DFT results

Formula	Case	Theory	Remark	Result
Cu2O(100) with a bridging OH density of 5.6 nm⁻², as a model of the native oxide on Cu	reaction Hf(NMe2)4 → Hf(NMe2)3* + NMe2* (Hf(NMe2)4 = tetrakis(dimethylamido)hafnium) at a full inhibitor layer of 3-hexyne (bound by hexyne + H* → C6H11*; 2.8 per nm²), less one molecule per cell,, 1.43 nm² supercell, gas pressure 10 Pa	transition-state theory on r2SCAN+rVV10	not checked against measurements; a product has no bond to the surface, and might desorb; an unconfirmed saddle; the product can fall back, so it assumes a further step that takes 1 s; with estimated vibrations	log10(net TOF / s⁻¹) at 150 °C, without competing reactions -10.5; log10(net TOF / s⁻¹) at 250 °C, without competing reactions -12.3; log10(net TOF / s⁻¹) at 350 °C, without competing reactions -13.5
bare Ru(0001)	reaction Ru(dmbd)(CO)3 → C9H9O3Ru* + H* (by C-H scission; Ru(dmbd)(CO)3 = tricarbonyl(2,3-dimethylbutadiene)ruthenium) at a full inhibitor layer of ethanol (bound by EtOH → C2H5O* + ½ H2; 5.7 per nm²), 1.57 nm² cell, gas at 10 Pa	transition-state theory on rev-vdW-DF2//r2SCAN+rVV10	not checked against measurements; an unconfirmed saddle; assumes that the H is carried off; the inhibitors move aside, over an unknown barrier; with estimated vibrations	log10(net TOF / s⁻¹) at 150 °C, without competing reactions -23.1; log10(net TOF / s⁻¹) at 250 °C, without competing reactions -19.2; log10(net TOF / s⁻¹) at 350 °C, without competing reactions -16.6
beta-Si3N4 (0001) with 6.0 OH and 6.0 NH groups per nm²	reaction O-H* + Hf(OiPr)4 → O-Hf(OiPr)3* + iPrOH (Hf(OiPr)4 = tetraisopropoxohafnium), 1.50 nm² supercell, gas pressure 10 Pa	transition-state theory on ωB97M-V//r2SCAN+rVV10	r2SCAN+rVV10 missed its lab check on sticking probabilities; the slab has a lower form	log10(net TOF / s⁻¹) at 150 °C, without competing reactions 4.1; log10(net TOF / s⁻¹) at 250 °C, without competing reactions 4.1; log10(net TOF / s⁻¹) at 350 °C, without competing reactions 4.0; log10(net TOF / s⁻¹) at 450 °C, without competing reactions 3.9
amorphous HfO2 with 6.7 OH per nm²	reaction O-H* + Ta(NMe2)5 → O-Ta(NMe2)4* + HNMe2 (Ta(NMe2)5 = pentakis(dimethylamido)tantalum), 1.19 nm² cell, gas at 10 Pa	transition-state theory on r2SCAN+rVV10	this method missed its lab check on sticking probabilities; a lower, reacted state exists; an upper limit; no saddle was found; one patch of a glass that a learned potential made	log10(net TOF / s⁻¹) at 150 °C, without competing reactions 4.1; log10(net TOF / s⁻¹) at 250 °C, without competing reactions 4.1; log10(net TOF / s⁻¹) at 350 °C, without competing reactions 4.0; log10(net TOF / s⁻¹) at 450 °C, without competing reactions 4.0
amorphous SiO2 with 4.1 OH/nm²	reaction O-[C4H12NSi]* + MoOF4 → O-MoOF3* + [C4H12NSi]F at a full inhibitor layer of bis(dimethylamino)dimethylsilane (bound by SiMe2(NMe2)2 + H* → SiC4H12N* + C2H7N; 2.1 per nm²), 1.45 nm² supercell, gas pressure 10 Pa	transition-state theory on HSE06-D3(BJ)//r2SCAN+rVV10	not checked against measurements; one patch of a glass that a learned potential made; the slab has a lower form; with estimated vibrations	log10(net TOF / s⁻¹) at 250 °C, without competing reactions -12.6; log10(net TOF / s⁻¹) at 400 °C, without competing reactions -10.0; log10(net TOF / s⁻¹) at 550 °C, without competing reactions -8.3
clean copper (111) surface	reaction Hf(MeCp)2Me(OMe) → Hf(MeCp)2(OMe)* + Me* (Hf(MeCp)2Me(OMe) = methoxo(methyl)bis(methylcyclopentadienyl)hafnium) at a full inhibitor layer of butanethiol (bound by BuSH → C4H9S* + ½ H2; 6.1 per nm²), 1.48 nm² supercell, gas pressure 10 Pa	transition-state theory on optB88-vdW//r2SCAN+rVV10	not checked against measurements; a product has no bond to the surface, and might desorb; a surface atom is drawn up, over an unknown barrier; from a constrained structure, not a true saddle; the product can fall back, so it assumes a further step that takes 1 s; with estimated vibrations	log10(net TOF / s⁻¹) at 150 °C, without competing reactions -35.0; log10(net TOF / s⁻¹) at 250 °C, without competing reactions -31.2; log10(net TOF / s⁻¹) at 350 °C, without competing reactions -28.7
bare TiN(100)	reaction Ru(tmm)(CO)3 → RuC7H6O3* (in which its C bonds to the surface's N; Ru(tmm)(CO)3 = tricarbonyl(trimethylenemethane)ruthenium), 1.16 nm² cell, gas at 10 Pa	transition-state theory on rev-vdW-DF2//r2SCAN+rVV10	this method missed its lab check on sticking probabilities; the product can fall back, so it assumes a further step that takes 1 s	log10(net TOF / s⁻¹) at 150 °C, without competing reactions -4.8; log10(net TOF / s⁻¹) at 250 °C, without competing reactions -6.8; log10(net TOF / s⁻¹) at 350 °C, without competing reactions -8.2; log10(net TOF / s⁻¹) at 450 °C, without competing reactions -9.2
amorphous Al2O3 with 7.2 OH/nm²	reaction GeCl4 → GeCl3* + Cl*, 1.11 nm² supercell, gas pressure 10 Pa	transition-state theory on optB88-vdW//r2SCAN+rVV10	r2SCAN+rVV10 missed its lab check on sticking probabilities; a lower path may exist; a product has no bond to the surface, and might desorb; includes a surface proton's move; one patch of a glass that a learned potential made; the product can fall back, so it assumes a further step that takes 1 s; the saddle may be that of another motion; the slab has a lower form; with estimated vibrations	log10(net TOF / s⁻¹) at 150 °C, without competing reactions -1.2; log10(net TOF / s⁻¹) at 250 °C, without competing reactions -3.3; log10(net TOF / s⁻¹) at 350 °C, without competing reactions -5.0; log10(net TOF / s⁻¹) at 450 °C, without competing reactions -6.2
hydroxylated ZrO2(-111) in the monoclinic phase, with 4.5 bridging OH/nm²	reaction O-H* + Ru(EtCp)2 → O-Ru(EtCp)* + EtCpH (Ru(EtCp)2 = bis(ethylcyclopentadienyl)ruthenium) at a full inhibitor layer of trimethoxy(propyl)silane (bound by Si(nPr)(OMe)3 + H* → SiC5H13O2* + CH4O; 2.3 per nm²), less one molecule per cell,, 1.33 nm² supercell, gas pressure 10 Pa	transition-state theory on rev-vdW-DF2//r2SCAN+rVV10	not checked against measurements; with estimated vibrations	log10(net TOF / s⁻¹) at 150 °C, without competing reactions -26.2; log10(net TOF / s⁻¹) at 250 °C, without competing reactions -21.5; log10(net TOF / s⁻¹) at 350 °C, without competing reactions -18.4
clean molybdenum (110) surface	reaction MoO2Cl2 → MoO2Cl* + Cl* at a full inhibitor layer of trichloro(propyl)silane (bound by Si(nPr)Cl3 → SiC3H7* + 3 Cl*; 2.0 per nm²), 1.54 nm² supercell, gas pressure 10 Pa	transition-state theory on r2SCAN+rVV10	not checked against measurements; from a constrained structure, not a true saddle; the inhibitors move aside, over an unknown barrier; the product can fall back, so it assumes a further step that takes 1 s; the top may be a constrained point on the way into the layer; with estimated vibrations	log10(net TOF / s⁻¹) at 250 °C, without competing reactions -0.7; log10(net TOF / s⁻¹) at 400 °C, without competing reactions -3.7; log10(net TOF / s⁻¹) at 550 °C, without competing reactions -5.6
amorphous MoO3 with an OH density of 4.1 nm⁻², as a model of native Mo oxide	reaction O-H* + HfCpCl3 → O-Hf(C5H5)Cl2* + HCl (HfCpCl3 = trichloro(cyclopentadienyl)hafnium), 1.46 nm² supercell, gas pressure 10 Pa	transition-state theory on HSE06-D3(BJ)//r2SCAN+rVV10	r2SCAN+rVV10 missed its lab check on sticking probabilities; one patch of a glass that a learned potential made	log10(net TOF / s⁻¹) at 150 °C, without competing reactions 0.6; log10(net TOF / s⁻¹) at 250 °C, without competing reactions 0.7; log10(net TOF / s⁻¹) at 350 °C, without competing reactions 0.7; log10(net TOF / s⁻¹) at 450 °C, without competing reactions 0.5
bare W(110)	reaction Ru(tmm)(CO)3 → Ru(tmm)(CO)2* + CO* (Ru(tmm)(CO)3 = tricarbonyl(trimethylenemethane)ruthenium) at a full inhibitor layer of acetic acid (bound by AcOH → C2H3O2* + ½ H2; 7.4 per nm²), 1.48 nm² cell, gas at 10 Pa	transition-state theory on optB88-vdW//r2SCAN+rVV10	not checked against measurements; from a constrained structure, not a true saddle; the final products' energy is unknown; with estimated vibrations	log10(net TOF / s⁻¹) at 150 °C, without competing reactions -81.8; log10(net TOF / s⁻¹) at 250 °C, without competing reactions -66.8; log10(net TOF / s⁻¹) at 350 °C, without competing reactions -56.6